| compound | space group | system | functional | remark | result |
|---|---|---|---|---|---|
| Al/V co-doped tetragonal ZrO2 (P42/nmc) with 3.12% Al and 3.12% V on the cation sites | - | 0 GPa, Zr30AlVO64 quasirandom supercell, single configuration | r2SCAN | the same calculation in r2SCAN+rVV10 missed its lab check | E − E_Pca2_1 -4.3 meV per formula unit |
| amorphous gallium zinc oxide with an atomic Ga:Zn ratio of 5:1 | - | O atom (bonded to 3 Ga; 2.59 Å from the defect) at interstitial H (charge -1; as H on metal; nearest metals Zn at 1.7 Å, Ga at 1.7 Å, Zn at 2.5 Å, Ga at 2.9 Å and Ga at 3.1 Å) | HSE06 on r²SCAN geometries | such values missed their lab check; a learned potential made the glass; usually not the lowest form at this charge | ¹⁷O quadrupolar coupling constant C_Q 4.77 MHz |
| clean Ge(100)-p(2×2) with buckled dimers | - | reaction ZnEt* → Zn* + Et* (further dissociation; following ZnEt2 → ZnEt* + Et*; the grafted Zn is bonded to one Ge of the surface), surface cell area 1.28 nm² | HSE06-D3(BJ)//r²SCAN+rVV10 | not checked against measurements | E_a 0.50 eV; energy barrier of the reverse step 0.88 eV |
| single Nb adatom at an A step (with a square microfacet) of Re(0001) | - | - | r²SCAN+rVV10 | - | adatom energy at the step bottom relative to the terrace -1.128 eV |
| H loss from AlH(CH3)2* to give Al(CH3)2* and H* on the Al-terminated (100) facet of RuAl already carrying 22.3 Ru adatoms per nm² | - | 1.07 nm² surface supercell | harmonic transition-state theory on RPBE//rev-vdW-DF2 | a bond is so stretched that an adsorbate may be little more than its pieces; the program warned about an electronic state; an adsorbed state may be short-lived; it may split as it lands; the layer has a lower arrangement that the search missed; the layer is metastable | log10 of the forward rate constant in s⁻¹ at 200 °C 10.3; log10 of the forward rate constant in s⁻¹ at 300 °C 10.8; log10 of the forward rate constant in s⁻¹ at 400 °C 11.2 |
| the reaction Ir(cod)* → Ir* + cod* on Ir(100) | - | cod: 1,5-cyclooctadiene | rev-vdW-DF2 | this method puts whole depositions too far uphill | reaction energy with each species adsorbed separately 0.47 eV |
| reaction PtF6* → PtF5* + F* on Si-terminated PtSi(011) (axes b < a < c) precovered with 5.1 F per nm² | - | 1.58 nm² surface supercell | RPBE//rev-vdW-DF2 | the barrier may be too high, as the path starts above the reactants' lowest state; the surface itself rearranges; the layer rearranges into a higher form than its reference, and a lower one may exist; a lower path, on which other bonds change too, may exist; any barrier to entering the layer is left out; further bonds break past the saddle | apparent activation barrier, referenced to the gas-phase reactant -2.32 eV |
| titanium nitride (Ti2N) | P4_2/mnm, #136 | argon interstitial defect, p(Ar) = 1 bar, compound formation neglected | r²SCAN+rVV10 on rescaled r²SCAN geometries | not checked against measurements | log₁₀ solubility of Ar (Ar/host atomic ratio) at 100 °C -113.4; log₁₀ solubility of Ar (Ar/host atomic ratio) at 400 °C -65.9; log₁₀ solubility of Ar (Ar/host atomic ratio) at 800 °C -43.8 |
| polar orthorhombic HfO2 | Pca2_1, #29 | magnesium substituting for hafnium, spin state with total moment 1 μB for defect charge -1 and 0 μB for defect charge -2 | r2SCAN | one charge is never the lowest (negative U); from an extrapolated curve; such barriers missed their lab check, and real ones can be far lower | classical hole-capture energy barrier from the crossing of the configuration-coordinate curves, initial charge -2 0.05 eV; Marcus barrier for valence-band hole capture by the -2 charge state 0.08 eV |
| clean monoclinic WO3(001) | - | ordered monolayer of the carboxylic acid C12H25NO2 (R-COOH → RCOO* + H*, R = 11-aminoundecyl, H* on a surface anion), coverage 1.84 molecules nm⁻², 1 per surface cell | BEEF-vdW on rev-vdW-DF2 geometries | not checked against measurements; protons moved, so the layer isn't quite the equation's product | monolayer formation energy per molecule from the uncoated substrate and the vapor (negative values favorable) -1.58 eV |
| the reaction H2* → 2 H* on Al-terminated Al3Ti(110) precovered with 11.4 Cl per nm² | - | 1.4 nm² cell | optB88-vdW//rev-vdW-DF2 | not checked against measurements; the surface itself rearranges; an adsorbed state may be short-lived; the layer rearranges into a lower form than its reference; the layer has a lower arrangement that the search missed; may include a further rebuilding of the surface | reaction energy with each species adsorbed separately -0.50 eV |
| quartz-type GeO2 | - | gadolinium substituting for germanium | DD-RSH-CAM | the carriers may be the host's own; a charge may not be stable; the host's gap may be too wide; this method missed its lab check; 4f levels left out | (3+/2+) thermodynamic transition level above the valence band edge 2.31 eV; (3+/2+) thermodynamic transition level below the conduction band edge 6.07 eV |
| interstitial O near the interface of amorphous HfO2 on amorphous SiO2 | - | 6.0 Å into the amorphous HfO2 from interface 1, bonded to 2 O at charge +2, bonded to 3 Hf at charge -2 | HSE06 | one site in one model; this method missed its lab check | Fermi contact coupling of 17O at the atom carrying the most spin, charge state +1 -51.6 MHz |
| AlN(10-10) slab with a single H adsorbed on every top-layer N and a single OH on every top-layer Al | - | band of the rock of CH3 bonded to N (the highest in wavenumber of 3 such; 3 modes per cell) at the reacting site after the step O-H* + Hf(NMe2)4 → O-Hf(NMe2)3* + HNMe2, 0.9 nm² supercell | r²SCAN+rVV10 | noisy force constants; the product may have lower forms | harmonic vibrational frequency of the band's lowest mode 1265 1/cm; harmonic wavenumber of the highest mode in the band 1276 1/cm |
| reaction of B(CH3)(NH2)2 with NH3 to form B(NH2)3 and CH4 in the gas phase | - | - | PBE0-D3(BJ)//ωB97X-D3(BJ) | - | enthalpy of reaction at 298 K -70.7 kJ mol⁻¹ |
| reaction Ru(C6H6)(chd)* → Ru(chd)* + C6H6* on Ru(10-15) precovered with 1.2 chd per nm² | - | 1.69 nm² cell, chd: 1,3-cyclohexadiene | RPBE//rev-vdW-DF2 | DFT didn't follow the whole path | apparent activation barrier, referenced to the gas-phase reactant 0.00 eV |
| orthorhombic (Pca2_1) HfO2(001) ferroelectric capacitor with Mo(110) electrodes at zero bias | - | 8 cation planes thick, bcc Mo strained to fit the film, abrupt single-domain model, polarization counted from cubic fluorite, with 1/2 O added for each outermost cation at its top interface, polarized toward the top interface | r²SCAN+rVV10 | the same calculation in HSE06 missed its lab check | Φ_n (P pointing away from the interface) 1.84 eV; n-type Schottky barrier with polarisation pointing towards the interface 1.66 eV; hole Schottky barrier height with polarization pointing away from the interface 3.11 eV; Schottky barrier for holes Φ_Bp (P toward the contact) 3.29 eV |
| amorphous In-Ga-Zn-O (In:Ga:Zn = 2:3:1) | - | Ga atom (bonded to 4 O; 3.46 Å from the defect) at interstitial H (charge -1; as H on metal; nearest metals In at 1.9 Å, In at 2.0 Å, Ga at 3.0 Å, Ga at 3.2 Å and In at 3.4 Å) | r2SCAN | such values missed their lab check; a learned potential made the glass; the structure isn't a minimum in HSE06; usually not the lowest form at this charge | C_Q(⁷¹Ga) 16.3 MHz; η (EFG) 0.66 |
| Mo(C6H6)2 adsorbed on the bare (110) facet of W | - | adsorbed without dissociation, 0.88/nm² | r²SCAN+rVV10 | partly dissociated, with a bond stretched by over 18% | Bader net charge on the adsorbed molecule or its fragments -1.36 e |
| sapphire (Al2O3) | - | germanium substituting for aluminum paired with lanthanum substituting for aluminum, charge +2, spin 1/2, about C1 symmetry, nucleus: Al with 6 O at 1.78 to 2.03 Å, 1.99 Å from the atom with the most spin | r²SCAN on HSE06 geometries | - | aluminum-27 nuclear quadrupole coupling eQV_zz/h -5.35 MHz; atomic spin population (Voronoi partitioning) -0.006 electrons |
| CoCp2 adsorbed on bare β-Si3N4(0001) | - | adsorbed without dissociation, 0.67/nm² | r²SCAN+rVV10 | partly dissociated, with a bond stretched by over 18%; the surface is metastable, as it has a lower form | largest C-H bond length change upon adsorption 0.020 Å |
| bond-breaking step that turns adsorbed CH3CHCH2 into adsorbed CH2CHCH2 plus hydrogen adatom on N/Ti-terminated TiN(100) | - | - | RPBE//rev-vdW-DF2 | - | apparent activation barrier, referenced to the gas-phase reactant 1.51 eV |
| GaN(0001), with three Cl for every four top Ga atoms | - | etch step *GaCl + HCl(g) → *GaCl-Cl + H (on 1 N), where Cl is shared with Ga and Ga (HCl splitting its H-Cl bond), at a site where one Ga atom starts bonded to N at 1.94, N at 1.95, N at 1.97, Cl at 2.17 Å, 1.05 nm² cell | HSE06-D3(BJ)//r²SCAN+rVV10 | not checked against measurements; a higher saddle may lie on the way; a lower path may exist; the polar slab has an unscreened field; the saddle covers only a later part of the step; the saddle covers only part of the step | E_b,rev 1.06 eV |
| 4H-SiC(0001):H (1 H per top Si) | - | gain peak (mostly the symmetric C-H stretch of CH3 bonded to N) in the infrared difference spectrum (after less before, reacting groups only, field normal to the surface, 20 cm-1 line width) of the step Si-H* + Hf(NMe2)4 → Si-Hf(NMe2)3* + HNMe2, 1.0 nm² supercell | r²SCAN+rVV10 | the product may have lower forms | harmonic vibrational wavenumber ν̃ 2946 1/cm |
| the reaction Ni(Me-amd)2(g) + 4 O2(g) → Ni(s) + 4 CO2(g) + 4 HCN(g) + 7 H2(g) | - | Me-amd: N,N'-dimethylacetamidinate | r²SCAN+rVV10//rev-vdW-DF2 | this method missed its lab check, putting depositions too far uphill | reaction energy (electronic) -7.93 eV; reaction free energy at 200 °C with each gas at 1 bar -15.72 eV; reaction free energy at 300 °C with each gas at 1 bar -17.01 eV; reaction free energy at 400 °C with each gas at 1 bar -18.32 eV |
| initially bare Si0.5Ge0.5(100), with buckled dimers (p(2×2)), after adsorbing 9.8 Br per nm² | - | removal of one surface atom as GeBr4(g), 1.23 nm² cell | HSE06//r²SCAN+rVV10 | not checked against measurements; a rebuilt layer, which a real surface needn't reach; an upper bound; one random arrangement of the alloy | minimum removal energy over the sites sampled, any ligands coming from the surface 2.49 eV |
| gas-phase oxidative-addition TS for RuH2(PF3)3 + CH3CH2I → RuH2(C2H5)I(PF3)3 | - | singlet pathway | ωB97X-D3(BJ) | - | imaginary frequency ν‡ (absolute value) 366 1/cm; sum of Hirshfeld atomic charges Σq over the fragment from reactant 1 -0.08 e |
| amorphous In-Ga-Zn-O (In:Ga:Zn = 1:3:6) | - | O atom (bonded to 1 Ga and 2 Zn at 1.87 to 2.01 Å), no defects, quench #5 | r2SCAN | such values missed their lab check; a learned potential made the glass | ¹⁷O quadrupolar coupling constant C_Q -5.32 MHz; η (EFG) 0.88 |
| zircon (ZrSiO4) | - | hydrogen interstitial defect, spin-polarized, total moment 1 μB at charge state 0 and 0 μB at charge state -1, not the lowest-energy structure but a metastable one at charge state 0 | DD-r²SCAN + one-dimensional multiphonon theory with HSE06 coupling | one charge is never the lowest (negative U); one vibration describes it poorly; such values missed their lab check badly, and real capture can be far faster | electron trapping cross-section at 300 K, direct multiphonon mechanism, trap charge 0 before capture 1.1e-15 cm² |
| tetragonal PbTiO3 | - | phosphorus substituting for titanium | DD-RSH-CAM | this method missed its lab check | (0/1-) thermodynamic transition level below the conduction band edge 0.25 eV |
| amorphous indium zinc oxide with an atomic In:Zn ratio of 1:5 | - | Zn atom (bonded to 4 O; 3.75 Å from the defect) at interstitial H (charge -1; as H on metal; nearest metals In at 1.8 Å, Zn at 1.8 Å, Zn at 2.8 Å, Zn at 2.9 Å and Zn at 3.0 Å) | LAK on r²SCAN geometries | such values missed their lab check; a learned potential made the glass; usually not the lowest form at this charge | ⁶⁷Zn quadrupolar coupling constant C_Q -20.8 MHz |
| initially clean Mo(110) with 7.2 Cl atoms added per nm² | - | recoil ejection of MoCl from the surface, outward-normal kick to the whole MoCl group incl. shared ligands, 10 Mo-Mo, 1 Mo-Cl and 2 Cl-Mo bonds to the surface, Mo 1.90 Å below the highest atom, 0.84 nm² cell, 0 K, single trajectory at 10.42 eV recoil | r²SCAN molecular dynamics | - | net restoring force F acting on the recoiling MoCl at 14.59 fs 4.06 eV/Å; net restoring force F acting on the recoiling MoCl at 30 fs 4.49 eV/Å; net restoring force F acting on the recoiling MoCl at 44.56 fs 2.64 eV/Å; net restoring force F acting on the recoiling MoCl at 67.12 fs 2.23 eV/Å; net restoring force F acting on the recoiling MoCl at 88.94 fs 2.04 eV/Å; net restoring force F acting on the recoiling MoCl at 115.12 fs 1.77 eV/Å |